Relaxed structures from a DFT study of Cr on Si's site in GeSi3 (P-4m2)

They can include metastable forms and reference structures, such as a clean host or a free molecule. Learned potentials proposed many of the starting structures, and made any amorphous part.

A periodic cell (CrGe12Si35, net moment 2 μB), relaxed in DD-RSH-CAM:
48
Lattice="-3.8855 -7.7711 -5.4926 3.8855 -7.7711 5.4926 -7.7711 3.8855 5.4926" pbc="T T T"
Si -5.912 -5.831 -2.686
Si -1.949 -11.641 -1.43
Si -5.841 -7.785 -1.388
Si -1.931 -7.779 -1.392
Si -5.834 -3.876 -1.387
Si -1.928 -3.87 -1.391
Ge -3.879 -11.653 -0.001
Ge -3.883 -7.772 0.002
Ge -7.774 -3.875 0.016
Ge -3.875 -3.874 0.001
Cr -0.014 -13.606 1.377
Si -3.888 -9.714 1.403
Si -0.012 -9.714 1.422
Si -7.765 -5.83 1.399
Si -3.869 -5.82 1.39
Si 0.007 -5.832 1.414
Si -7.749 -1.932 1.417
Si -3.871 -1.939 1.407
Si 0.007 -1.942 1.418
Si -5.83 -9.715 2.743
Si -9.707 -5.808 2.738
Si -5.81 -5.81 2.723
Si -1.938 -5.825 2.749
Si -1.954 -9.718 2.756
Si 1.941 -5.835 2.756
Si -9.648 -1.936 2.793
Si -5.806 -1.938 2.75
Si -1.936 -1.94 2.754
Si -5.804 -11.674 4.056
Si -5.803 -7.753 4.051
Si -1.942 -7.771 4.082
Si 1.927 -7.797 4.063
Si -5.823 -3.885 4.079
Si -1.937 -3.884 4.084
Si -5.825 0.004 4.082
Ge -7.759 -7.684 5.418
Ge -3.883 -7.776 5.491
Ge 0.002 -7.781 5.488
Ge -7.76 -3.885 5.498
Ge -3.883 -3.887 5.491
Ge -7.76 -0.002 5.501
Ge -3.896 -0.015 5.511
Si -3.898 -5.834 6.885
Si -0.014 -5.835 6.88
Si -3.894 -1.957 6.906
Si -5.835 -5.851 8.222
Si -1.95 -5.842 8.215
Ge -3.88 -3.976 10.902

A periodic cell (CrGe12Si35, charge -1, net moment 3 μB), relaxed in DD-RSH-CAM:
48
Lattice="-3.8855 -7.7711 -5.4926 3.8855 -7.7711 5.4926 -7.7711 3.8855 5.4926" pbc="T T T"
Si -5.816 -5.828 -2.731
Si -1.843 -5.821 -2.56
Si -1.992 -11.618 -1.491
Si -5.837 -7.757 -1.391
Si -5.852 -3.897 -1.388
Si -1.885 -7.787 -1.334
Si -1.887 -3.858 -1.333
Ge -3.877 -7.774 0.007
Ge -7.795 -3.855 0.02
Ge -3.882 -3.863 0.001
Ge 0.036 -7.819 0.057
Ge 0.033 -3.833 0.058
Cr 0.13 -13.61 1.405
Si -0.016 -9.81 1.388
Si -3.883 -9.72 1.403
Si -7.776 -5.817 1.397
Si -3.87 -5.815 1.388
Si -0.001 -5.83 1.397
Si -3.866 -1.936 1.42
Si 0.006 -1.846 1.394
Si -7.783 -1.933 1.46
Si -5.829 -9.716 2.736
Si -9.722 -5.767 2.731
Si -5.813 -5.811 2.719
Si 1.918 -5.836 2.735
Si -5.811 -1.933 2.75
Si -1.944 -9.734 2.757
Si -1.94 -5.83 2.752
Si -1.922 -1.92 2.756
Si -5.832 -11.677 4.048
Si -5.835 -7.753 4.047
Si 1.885 -7.828 3.997
Si -1.951 -7.782 4.087
Si -5.83 -3.886 4.08
Si -1.935 -3.878 4.079
Si -5.826 0.011 4.087
Ge -7.836 -7.782 5.357
Ge -3.906 -7.795 5.493
Ge 0.002 -7.779 5.488
Ge -3.885 -3.89 5.486
Ge 0.007 -3.891 5.49
Ge -3.889 -0.009 5.511
Si -3.9 -5.844 6.878
Si 0.026 -5.838 6.897
Si -3.901 -1.957 6.901
Si -5.85 -5.896 8.203
Si -1.937 -5.843 8.201
Ge -3.955 -3.887 10.839

A periodic cell (CrGe12Si35, charge -2, net moment 4 μB), relaxed in DD-RSH-CAM:
48
Lattice="-3.8855 -7.7711 -5.4926 3.8855 -7.7711 5.4926 -7.7711 3.8855 5.4926" pbc="T T T"
Si -1.948 -9.667 -2.75
Si -5.97 -5.828 -2.684
Si -1.938 -11.621 -1.454
Si -5.874 -7.762 -1.386
Si -1.879 -7.752 -1.383
Si -5.887 -3.895 -1.382
Si -1.885 -3.878 -1.371
Ge -3.875 -7.763 -0.03
Ge -3.88 -3.87 -0.032
Ge -7.802 -3.842 0.036
Ge 0.021 -7.815 0.053
Ge 0.019 -3.836 0.057
Si -0.028 -9.815 1.369
Si -3.892 -9.71 1.379
Si -7.771 -5.816 1.405
Si -3.862 -5.812 1.371
Si 0.016 -5.83 1.399
Si -3.838 -1.945 1.398
Si 0.03 -1.835 1.369
Cr 0.011 -13.614 1.534
Si -7.723 -1.917 1.458
Si 1.893 -9.767 2.717
Si -5.823 -9.718 2.738
Si -1.957 -9.737 2.742
Si -5.796 -5.809 2.713
Si -1.932 -5.829 2.743
Si -5.769 -1.935 2.746
Si -1.9 -1.916 2.737
Si 1.923 -5.841 2.766
Si -9.573 -1.92 2.837
Si -5.824 -11.69 4.04
Si 1.945 -7.832 4.031
Si -5.836 -7.746 4.042
Si -1.939 -7.786 4.078
Si -5.828 -3.885 4.082
Si -1.929 -3.872 4.072
Si -5.83 0.006 4.091
Ge -7.78 -7.851 5.414
Ge -3.898 -7.788 5.481
Ge 0.026 -7.782 5.473
Ge -3.883 -3.892 5.49
Ge 0.018 -3.898 5.484
Ge -3.901 -0.025 5.533
Si -0.046 -5.851 6.89
Si -3.93 -5.847 6.884
Si -3.908 -1.968 6.922
Si -1.974 -5.851 8.195
Ge -3.889 -3.811 10.884

A periodic cell (CrGe12Si35, charge +2), relaxed in DD-RSH-CAM with forces of up to 0.19 eV/Å left:
48
Lattice="-3.8855 -7.7711 -5.4926 3.8855 -7.7711 5.4926 -7.7711 3.8855 5.4926" pbc="T T T"
Si -5.919 -5.865 -2.718
Si -1.95 -11.649 -1.394
Si -5.809 -7.81 -1.399
Si -1.946 -7.763 -1.412
Si -5.784 -3.889 -1.425
Si -1.937 -3.891 -1.412
Ge -3.896 -11.639 0
Ge -3.874 -7.765 0
Ge -7.742 -3.897 -0.013
Ge -3.863 -3.892 -0.007
Cr -0.052 -13.61 1.318
Si -3.886 -9.709 1.402
Si -7.744 -5.84 1.391
Si -3.881 -5.831 1.4
Si -0.001 -5.827 1.445
Si -7.743 -1.954 1.411
Si -3.875 -1.956 1.405
Si -0.009 -9.663 1.483
Si 0.015 -1.98 1.473
Si -5.835 -9.699 2.735
Si -9.673 -5.807 2.739
Si -5.817 -5.808 2.738
Si -5.806 -1.951 2.745
Si -9.726 -1.939 2.687
Si -1.966 -9.696 2.763
Si -1.953 -5.832 2.754
Si -1.95 -1.97 2.755
Si -5.792 -11.636 4.081
Si -5.785 -7.77 4.089
Si -1.95 -7.765 4.104
Si 1.908 -7.755 4.096
Si -5.814 -3.888 4.092
Si -1.949 -3.901 4.093
Si -5.809 0 4.075
Ge -7.748 -7.564 5.424
Ge -7.773 3.688 5.397
Ge -3.874 -7.775 5.52
Ge -0.017 -7.79 5.505
Ge -3.883 -3.885 5.502
Ge -7.769 -3.849 5.462
Ge -7.753 -0.02 5.461
Ge -3.884 -0.008 5.49
Si -3.9 -5.822 6.899
Si -0.029 -5.82 6.875
Si -3.887 -1.947 6.897
Si -5.818 -5.835 8.249
Si -1.964 -5.832 8.237
Si -5.811 -1.931 8.245

A periodic cell (CrGe12Si35, charge +2, net moment 4 μB), relaxed in DD-RSH-CAM:
48
Lattice="-3.8855 -7.7711 -5.4926 3.8855 -7.7711 5.4926 -7.7711 3.8855 5.4926" pbc="T T T"
Si -5.969 -5.833 -2.663
Si -1.97 -11.658 -1.422
Si -5.812 -7.791 -1.391
Si -1.947 -7.783 -1.406
Si -5.804 -3.874 -1.392
Si -1.952 -3.882 -1.404
Ge -3.893 -11.64 0.009
Ge -3.874 -7.762 0.006
Ge -7.748 -3.889 0.016
Ge -3.872 -3.887 0.006
Cr -0.06 -13.585 1.284
Si -3.885 -9.704 1.403
Si -7.74 -5.844 1.395
Si -3.869 -5.826 1.4
Si -0.007 -5.84 1.428
Si -3.872 -1.955 1.414
Si -7.742 -1.941 1.426
Si -0.016 -9.698 1.49
Si 0.009 -1.968 1.461
Si -5.833 -9.707 2.728
Si -9.678 -5.808 2.727
Si -5.807 -5.815 2.735
Si -1.976 -9.698 2.776
Si -1.945 -5.83 2.757
Si -9.659 -1.95 2.756
Si -5.8 -1.948 2.757
Si -1.95 -1.95 2.76
Si -5.771 -11.639 4.071
Si -5.765 -7.775 4.073
Si -1.941 -7.759 4.107
Si 1.902 -7.76 4.083
Si -5.817 -3.895 4.089
Si -1.939 -3.89 4.091
Si -5.816 0.003 4.083
Ge -7.753 -7.51 5.335
Ge -7.756 3.65 5.339
Ge -3.867 -7.775 5.523
Ge -0.012 -7.791 5.515
Ge -7.771 -3.883 5.465
Ge -3.88 -3.889 5.493
Ge -7.767 -0.026 5.462
Ge -3.884 -0.012 5.495
Si -3.898 -5.821 6.895
Si -0.028 -5.823 6.882
Si -3.886 -1.955 6.892
Si -5.816 -5.842 8.242
Si -1.969 -5.837 8.238
Si -5.817 -1.943 8.227

A periodic cell (CrGe12Si35, charge +2, net moment 2 μB), relaxed in DD-RSH-CAM:
48
Lattice="-3.8855 -7.7711 -5.4926 3.8855 -7.7711 5.4926 -7.7711 3.8855 5.4926" pbc="T T T"
Si -5.935 -5.832 -2.683
Si -1.959 -11.646 -1.42
Si -5.84 -7.779 -1.378
Si -1.927 -7.771 -1.39
Si -5.836 -3.881 -1.385
Si -1.932 -3.865 -1.385
Ge -3.883 -11.651 -0.008
Ge -3.876 -7.766 -0.018
Ge -7.767 -3.875 0.012
Ge -3.877 -3.876 -0.019
Cr -0.008 -13.63 1.371
Si -3.886 -9.703 1.411
Si -0.016 -9.729 1.446
Si -7.757 -5.833 1.413
Si -3.863 -5.815 1.407
Si -0.003 -5.828 1.413
Si -3.867 -1.951 1.422
Si -7.745 -1.932 1.428
Si 0.012 -1.931 1.45
Si -5.831 -9.712 2.726
Si -9.692 -5.81 2.736
Si -5.803 -5.818 2.718
Si -1.935 -5.829 2.746
Si 1.932 -5.83 2.743
Si -5.8 -1.938 2.741
Si -1.96 -9.715 2.754
Si -9.625 -1.928 2.796
Si -1.938 -1.938 2.751
Si -5.785 -11.663 4.058
Si -5.79 -7.763 4.063
Si -1.943 -7.773 4.098
Si 1.909 -7.783 4.07
Si -5.828 -3.886 4.087
Si -1.941 -3.882 4.097
Si -5.826 0.005 4.088
Ge -7.756 -7.658 5.384
Ge -3.878 -7.769 5.49
Ge -0.002 -7.785 5.487
Ge -7.763 -3.893 5.489
Ge -3.888 -3.886 5.475
Ge -7.762 0.012 5.487
Ge -3.897 -0.018 5.495
Si -3.904 -5.826 6.903
Si -0.021 -5.837 6.894
Si -3.903 -1.955 6.922
Si -5.837 -5.845 8.22
Si -1.956 -5.838 8.209
Ge -3.877 -4.037 10.842

A periodic cell (CrGe12Si35, charge +2, net moment 4 μB), relaxed in DD-RSH-CAM:
48
Lattice="-3.8855 -7.7711 -5.4926 3.8855 -7.7711 5.4926 -7.7711 3.8855 5.4926" pbc="T T T"
Si -5.979 -5.828 -2.659
Si -1.964 -11.655 -1.425
Si -5.815 -7.792 -1.392
Si -1.944 -7.793 -1.393
Si -5.808 -3.868 -1.388
Si -1.955 -3.871 -1.393
Ge -3.894 -11.637 -0.004
Ge -3.879 -7.763 0.007
Ge -7.759 -3.889 0.018
Ge -3.879 -3.887 0.013
Cr -0.029 -13.613 1.349
Si -3.885 -9.709 1.398
Si -7.743 -5.843 1.395
Si -3.865 -5.831 1.403
Si -0.008 -5.842 1.422
Si -7.731 -1.934 1.419
Si -3.863 -1.944 1.403
Si -0.021 -9.71 1.477
Si 0.009 -1.958 1.451
Si -5.833 -9.704 2.724
Si 1.943 -9.728 2.746
Si -9.684 -5.807 2.727
Si -5.809 -5.812 2.732
Si -5.789 -1.946 2.748
Si -1.974 -9.699 2.771
Si -1.94 -5.827 2.76
Si -9.612 -1.948 2.794
Si -1.946 -1.947 2.756
Si -5.773 -11.639 4.062
Si -5.775 -7.773 4.069
Si -1.95 -7.761 4.102
Si 1.899 -7.76 4.077
Si -5.813 -3.892 4.081
Si -1.946 -3.886 4.087
Si -5.813 0.003 4.074
Ge -7.759 3.671 5.337
Ge -7.757 -7.57 5.364
Ge -3.876 -7.767 5.518
Ge -0.018 -7.782 5.505
Ge -7.76 -3.887 5.464
Ge -3.883 -3.889 5.494
Ge -7.76 -0.024 5.458
Ge -3.89 -0.01 5.498
Si -3.905 -5.819 6.896
Si -0.027 -5.816 6.873
Si -3.891 -1.958 6.891
Si -1.971 -5.837 8.231
Si -5.826 -1.94 8.227
